{"formula": "GaSb (F-43m) with Ge on 6.25% of the Ga sites (1.1×10²¹ cm⁻³)", "case": "periodic array of neutral dopants, at the undoped r2SCAN+rVV10 lattice, no spin-orbit coupling", "xc": "r²SCAN", "remark": "the same calculation in HSE06 missed its lab check; the sampled k-points may miss some valleys", "rise of the absorption edge (undoped host with as many electrons in jellium) [eV]": 0.699, "optical effective mass (undoped host with as many electrons in jellium) [m_e]": 0.204, "unscreened plasma energy (undoped host with as many electrons in jellium) [eV]": 2.73}
{"formula": "amorphous In-Zn mixed oxide with a molar In-to-Zn ratio of 1:2", "case": "O atom (bonded to 4 In; 2.78 Å from the defect) at an O vacancy (charge 0; the missing O was bonded to 2 In and 2 Zn; nearest metals In at 1.5 Å, Zn at 1.9 Å, Zn at 2.4 Å, In at 2.5 Å and Zn at 2.9 Å)", "xc": "LAK on r2SCAN geometries", "remark": "such values missed their lab check; a learned potential made the glass; includes a lasting rearrangement of the glass", "quadrupole coupling C_Q of ¹⁷O [MHz]": 1.84}
{"formula": "wurtzite AlN", "sg": "P63mc", "case": "Ge on Al's site next to S on N's site, charge +1, spin 1/2, about Cs symmetry, nucleus: N with 3 Al at 1.88 to 1.92 Å and 1 Ge at 1.90 Å, 1.9 Å from the atom with the most spin, mean of 2 alike", "xc": "HSE", "remark": "this charge is never the stable one", "isotropic ¹⁴N hyperfine coupling a [MHz]": 48.1, "axial ¹⁴N hyperfine coupling b (A∥ = a + 2b) [MHz]": 6.02, "quadrupole coupling eQVzz/h of ¹⁴N [MHz]": 1.70, "field-gradient asymmetry η": 0.20, "net spin on the atom (in its Voronoi cell) [electrons]": 0.124, "net s spin on the atom (in its PAW sphere) [electrons]": 0.016}
{"formula": "CHCNH_ads on platinum (111)", "xc": "rev-vdW-DF2", "net Bader charge on the adsorbate [e]": -0.04, "work function change on adsorption (one adsorbate per 1.29 nm²) [eV]": -0.13, "highest harmonic wavenumber of the adsorbate [cm-1]": 3393}
{"formula": "dissociation of adsorbed AlHI2 into AlI2* and H* on Al-terminated Ni2Al3(10-11)", "xc": "r2SCAN+rVV10//rev-vdW-DF2", "remark": "the same calculation in rev-vdW-DF2 missed its lab check", "activation barrier from the adsorbed reactant [eV]": 0.60, "energy of the transition state relative to the gas-phase reactant [eV]": -2.22}
{"formula": "Tb-doped m-HfO2 (P21/c), 18.8 cat% Tb, with 4.69% compensating O vacancies", "case": "zero stress, one Hf26Tb6O61 special quasirandom structure (SQS)", "xc": "HSE06 on r2SCAN+rVV10 geometries", "remark": "not checked against measurements; the polar phase is strongly distorted; 4f levels left out", "highest filled level relative to the polar Pca21 phase's (aligned at the anions) [eV]": -0.08, "lowest empty level relative to the polar Pca21 phase's (aligned at the anions) [eV]": -0.37}
{"formula": "GaN", "case": "Mg_{Ga}-Zn_{Ga} pair, charge -1, spin 1/2, about C1 symmetry, nucleus: Ga with 4 N at 1.93 to 1.95 Å, 3.64 Å from the atom with the most spin", "xc": "PBEsol on HSE06 geometries", "quadrupole coupling eQVzz/h of ⁶⁹Ga [MHz]": -5.79, "net spin on the atom (in its Voronoi cell) [electrons]": -0.001}
{"formula": "the reaction Ir(acac)(CO)2* → Ir(CH3C(O)CC(CH3)O)(CO)2* + H* on Ir(211) precovered with 2.2 Si per nm²", "case": "1.82 nm² cell, acac: acetylacetonate", "xc": "harmonic transition-state theory on RPBE//rev-vdW-DF2", "remark": "may be too fast, as any rise to the separated fragments isn't counted", "log10 of the forward rate constant in s⁻¹ (200 °C)": 12.6, "log10 of the forward rate constant in s⁻¹ (300 °C)": 13.1, "log10 of the forward rate constant in s⁻¹ (400 °C)": 13.1, "log10 of the reaction probability per collision from the gas (300 °C)": 0.0}
{"formula": "glassy LaAlO3", "case": "one Ne atom, at one cell's bottleneck, in a ring of 2 Al, 2 La and 4 O atoms, centred 1.82 Å from the nearest atom of the undisturbed glass, closest contact Ne to O 2.22 Å, at the transition state", "xc": "r2SCAN+rVV10", "remark": "a learned potential made the glass", "harmonic wavenumber of the guest with the glass held still (highest mode) [cm-1]": 410, "harmonic wavenumber of the guest with the glass held still (2nd highest mode) [cm-1]": 230}
{"formula": "α-AlF3(01-12) with one extra AlF3 formula unit", "case": "ligand transfer F* + CCl4 → Cl* + CFCl3, which hands Cl to the added Al atom (originally bonded to 5 F), simulation cell with a 1.92 nm² cross-section parallel to the surface", "xc": "HSE06-D3(BJ)//r2SCAN+rVV10", "remark": "not checked against measurements", "adsorption energy before reaction (negative if bound) [eV]": -0.61, "reaction energy (from the separated reactants to the separated products) [eV]": 0.04, "reaction energy (from the separated reactants to the adsorbed products, before desorption) [eV]": 0.76}
{"formula": "Si–Ge bond oxidation by aqueous H2O2/HCl in the SiH3-GeH3 cluster model of SiGe", "case": "+3 explicit H2O, [preassociated etchant] = 1 M, one-step oxidation", "xc": "LC-ωPBE-D3(BJ)/SMD//B3LYP-D4", "remark": "this method missed its lab check; ωB97M-V's barriers for Ge and SiGe are far above those from measured etch rates", "Gibbs energy barrier at 25 °C (largest rise from the reactants or any minimum reached first) [kJ/mol]": 147.6, "log10 of the Eyring rate per bond in s⁻¹ (25 °C, 1 mol/L of preassociated etchant)": -13.1}
{"formula": "V_O defect in the interface region of a-La2O3 on a-SiO2", "case": "5.9 Å into the amorphous SiO2 from interface 1, total charge +1, reaction: Si-H-Si → Si-Si + H on a nearby anion", "xc": "r2SCAN + harmonic transition-state theory", "remark": "one path at one site in one model; the products have a lower arrangement; only H's modes are counted; no tunnelling; not checked against measurements", "kinetic isotope effect on the reverse rate, hydrogen over deuterium (at 125 °C)": 4.4, "kinetic isotope effect on the reverse rate, hydrogen over deuterium (at 400 °C)": 2.6}